Calculated properties

1. Mo(110), with half a layer of O in threefold hollows (2×1), then modified (added F: 7.2 per nm²), recoil ejection of MoO from the surface, kick along the outward normal to the group MoO as a whole with ligands that it shared with its neighbours, which has 10 Mo-Mo, 1 Mo-F, 1 Mo-O and 2 O-Mo bonds to the surface and whose Mo lies 1.42 Å below the highest atom, 1.12 nm² cell at 0 K, one trajectory after a recoil of 15.35 eV, the departing fragment being the kicked atoms with any ligands that hung on them, less any that have broken away: r²SCAN molecular dynamics surface-ward force on the departing fragment at 10.19 fs 9.71 eV/Å, surface-ward force on the departing fragment at 22 fs 3.45 eV/Å, surface-ward force on the departing fragment at 36.86 fs 1.78 eV/Å, surface-ward force on the departing fragment at 50.81 fs 3.05 eV/Å, surface-ward force on the departing fragment at 65.5 fs 3.60 eV/Å, surface-ward force on the departing fragment at 84.01 fs 1.29 eV/Å
2. diamond (carbon), sulfur–sulfur complex (S_C–S_C), +1 charge state, S = 1/2, approximate C2h symmetry: PBEsol on HSE06 geometries integrated spin density summed over all C sites 0.60 electrons, integrated spin density summed over all S sites 0.40 electrons
3. gas-phase dissociative ionization e⁻ + IrCp(N2) → IrCp⁺ + N2 + 2 e⁻: CCSD(T)//ωB97X-D3(BJ) (remark: not checked against measurements) thermochemical onset at 0 K 7.89 eV
4. clean GaAs(110) with adsorbed NO, adsorbed without dissociation, 0.74/nm²: r²SCAN+rVV10 deformation energy of the surface 0.05 eV, distortion energy of the adsorbate, E_dist,ads 0.00 eV, interaction energy between the distorted adsorbate and distorted surface -0.57 eV, non-local dispersion part of the adsorption energy -0.11 eV, ΔZPE_ads 0.03 eV, highest adsorbate harmonic frequency 1792 1/cm
5. wurtzite aluminum nitride, palladium at the aluminum position (Pd_Al), charge -1, spin 1, about Cs symmetry, nucleus: Al with 4 N at 1.84 to 1.90 Å, 3.17 Å from the atom with the most spin, mean of 2 alike: r²SCAN on HSE06 geometries ²⁷Al quadrupolar coupling constant -4.65 MHz, Voronoi spin population of the atom 0.004 electrons
6. SiMe3(NHSiMe3) adsorbed on GaN(0001), with OH on three in four of the top Ga atoms and H2O on the rest, adsorbed without dissociation, 0.95/nm²: r²SCAN+rVV10 (remark: the slab has an unscreened polarization field; the surface is metastable, as it has a lower form) smallest H-acceptor separation among adsorbate-donated N-H···O hydrogen bonds 2.25 Å
7. amorphous In-Zn oxide (In:Zn = 1:5), O atom (bonded to 1 In and 3 Zn; 3.37 Å from the defect) at interstitial H (charge -1; as a hydroxyl; nearest metals Zn at 2.5 Å, Zn at 2.6 Å, Zn at 2.6 Å, Zn at 2.7 Å and In at 2.7 Å): r2SCAN meta-GGA (remark: such values missed their lab check; a learned potential made the glass; it may ionize in a larger cell; metals trap two of the electrons, and in HSE06 such forms are almost never as stable as charge +1; includes a lasting rearrangement of the glass) oxygen-17 quadrupolar coupling C_Q 4.03 MHz, quadrupolar asymmetry parameter η_Q 0.28
8. monoclinic zirconia (P2₁/c), niobium–silicon complex (Nb_Zr–Si_Zr), charge 0, spin 1/2, about C1 symmetry, nucleus: Zr with 7 O at 2.03 to 2.31 Å, 3.94 Å from the atom with the most spin: r²SCAN on HSE06 geometries (remark: not checked against measurements) ⁹¹Zr quadrupole coupling constant C_Q 30.9 MHz
9. a regular Si-O bond near the interface of HfO2 on Si(001), 0.1 Å into the Si from interface 2, the lower (001) face of Si against HfO2, total charge 0, reaction: Si-O + H2 → Si-H + H-O: HISS (remark: one path at one site in one model; the products have a lower arrangement; not checked against measurements) reverse reaction barrier 0.83 eV, reaction energy (negative = exothermic) 1.67 eV
10. anatase titanium dioxide, cobalt at the titanium position (Co_Ti), net spin moment: 2 μB for charge +1, 1 μB for charge 0: DD-r²SCAN (remark: the same atoms are lower as another defect; a lower electronic state was found; the carrier changes its orbital on the way; the host also self-traps holes; such barriers missed their lab check, and real ones can be far lower) Marcus activation energy for hole capture by the defect in charge state 0 0.00 eV
11. Ru(CO)₄* → Ru(CO)₃* + CO* step on Al-terminated RuAl(100) already holding 7.4 CO* per nm², supercell area of 1.07 nm²: r²SCAN+rVV10//rev-vdW-DF2 (remark: the same calculation in rev-vdW-DF2 missed its lab check on clean surfaces' barriers; an adsorbed state may be short-lived) intrinsic activation energy of the surface step, from the adsorbed reactant 0.07 eV
12. Cu/Pt(111) (single adatom, 1.5% biaxial tensile strain): GGA-PBEsol adatom–Pt bond length (shortest) at the most stable site 2.46 Å, adatom height at the lowest-energy site, relative to the outermost atom of the clean surface 1.78 Å, atoms-in-molecules (AIM) charge at the lowest-energy site 0.33 e, magnitude of the Hirshfeld atomic spin population N↑ − N↓ of the adatom at the minimum-energy site 0.00 μ_B, E_hcp − E_fcc 0.072 eV
13. low-k organosilicate glass (SiCOH) with a 1:3 CH3:Si ratio (Si₃₀C₁₀O₅₅H₃₀ supercell), reaction Si-CH3 + H2S → Si-SH + CH4 of one molecule with one Si-CH3 bond, one representative site, d(Si–C) = 1.84 Å, attacked Si bound to 3 O + 1 C, leaving C to 3 H + 1 Si, ∠Si–C–X = 107°, 113°, 114°: PBE0-D3(BJ) on r²SCAN+rVV10 geometries (remark: the same calculation in r2SCAN+rVV10 missed its lab check on reaction energies; the glass is a bond-switching model) E(reacted glass) + E(gas-phase by-product) − E(pristine glass) − E(gas-phase reactant) -0.62 eV
14. the reaction Al(dmap)Cl* → Al(dmap)* + Cl* on Al/Cu-terminated θ-CuAl2(101), dmap: 1-dimethylamino-2-propoxide: rev-vdW-DF2 (remark: this method puts whole depositions too far uphill) energy change of the surface reaction, each species adsorbed on its own 0.23 eV
15. Ga3-coordinated Se that takes the place of an N dangling-bond atom near the interface of SiO₂ deposited on polar-face Al₀.₂₅Ga₀.₇₅N, distance from interface 2 1.1 Å, within Al₀.₂₅Ga₀.₇₅N, (0001̄) N-face in contact with SiO₂: HSE06 hybrid DFT (remark: one site in one model; the defect moves or rebonds away from this site; this method missed its lab check) E_t − E_v (+2/0), Al₀.₂₅Ga₀.₇₅N 1.32 eV
16. cassiterite (tin dioxide), iron in an interstitial position (Feᵢ), +2 charge state with 4 unpaired e⁻: r²SCAN + T-matrix (remark: not checked against measurements; the defect's scattering is probably a little low; a charged defect's resonance can depend on the cell's size; leaves out scattering by the defect's spin or reorientation) lowest resonant phonon-scattering frequency, sharp or broad, from the scattering phase shifts 2.9 THz